Simulation summary

Compound & Symmetry & Method & Magnetic moment [μB/atom] \\
\hline
LiF & Fm-3m & r2SCAN0 & 0.00 \\
SrAg2In3 & C2/m & DFT (r2SCAN) & 0.00 \\
TlPd2Te3 & P-3m1 & DFT (r2SCAN) & 0.00 \\
LaRhGa4Ge2 & P4/mmm & DFT (r2SCAN) & 0.00 \\
VFe4Co & P3m1 & DFT (r2SCAN) & 1.67 \\
Ca2BiF & Cmcm & DFT (r2SCAN) & 0.00 \\
ZrTiN & Cmmm & DFT (r2SCAN) & 0.00 \\
GaGeI & Cmcm & r2SCAN+rVV10 & 0.00 \\